{"compound": "monoclinic Al16Zn8MnW6V", "space_group": "No. 10", "method": "r²SCAN+rVV10", "density [g/cm³]": 7.78, "energy above competing phases [meV/atom]": 21, "cohesive energy [eV/atom]": 4.28, "states at Fermi level [per eV per atom]": 0.13}
{"compound": "monoclinic Al2WTi3Si6", "space_group": "No. 8", "method": "DFT-r2SCAN", "density [g/cm³]": 5.32, "energy above competing phases [meV/atom]": 60, "cohesive energy [eV/atom]": 5.20, "states at Fermi level [per eV per atom]": 0.25}
{"compound": "rhombohedral BeZn3PoTe3", "space_group": "No. 160", "method": "r²SCAN+rVV10", "density [g/cm³]": 6.04, "energy above competing phases [meV/atom]": 30, "cohesive energy [eV/atom]": 2.78}
{"compound": "hexagonal Ga5ZnNi6", "space_group": "No. 187", "method": "DFT-r2SCAN", "density [g/cm³]": 7.65, "energy above competing phases [meV/atom]": 31, "cohesive energy [eV/atom]": 3.98, "states at Fermi level [per eV per atom]": 0.38}
{"compound": "triclinic V2Cr2Tl3NaCl12", "space_group": "No. 1", "method": "DFT-r2SCAN", "density [g/cm³]": 4.08, "energy above competing phases [meV/atom]": 23, "cohesive energy [eV/atom]": 3.46}
{"compound": "rhombohedral InSc2B3", "space_group": "No. 166", "method": "DFT-r2SCAN", "density [g/cm³]": 4.73, "cohesive energy [eV/atom]": 5.47, "states at Fermi level [per eV per atom]": 0.39}
{"compound": "Bi16MoSb15Te48", "space_group": "Cm", "method": "r²SCAN+rVV10", "density [g/cm³]": 6.99, "energy above competing phases [meV/atom]": 12, "cohesive energy [eV/atom]": 2.81}
{"compound": "orthorhombic LiSi2P3", "space_group": "No. 36", "method": "DFT-r2SCAN", "density [g/cm³]": 2.26, "energy above competing phases [meV/atom]": -5, "cohesive energy [eV/atom]": 3.89}
{"compound": "monoclinic MnTi5C6", "space_group": "No. 12", "method": "DFT-r2SCAN", "density [g/cm³]": 5.12, "energy above competing phases [meV/atom]": 61, "cohesive energy [eV/atom]": 6.79, "states at Fermi level [per eV per atom]": 0.12}
{"compound": "cubic ZnHg3S4", "space_group": "No. 215", "method": "r²SCAN+rVV10", "density [g/cm³]": 6.92, "energy above competing phases [meV/atom]": 42, "cohesive energy [eV/atom]": 2.41}
{"compound": "orthorhombic Al2NiGeO6", "space_group": "No. 33", "method": "r²SCAN+U", "density [g/cm³]": 4.94, "energy above competing phases [meV/atom]": 53}
{"compound": "Mn2NiSn", "space_group": "F-43m", "method": "DFT-r2SCAN", "density [g/cm³]": 8.04, "energy above competing phases [meV/atom]": 58, "cohesive energy [eV/atom]": 3.71, "states at Fermi level [per eV per atom]": 0.57}